Calculated properties

| Formula | Symmetry | Theory | Result |
|---|---|---|---|
| Na2MnBi2 | Ibam, no. 72 | r²SCAN | calculated VBM–CBM gap 0.00 eV |
| BaZn2 | C2/m, no. 12 | r²SCAN | heat of formation -0.20 eV per atom |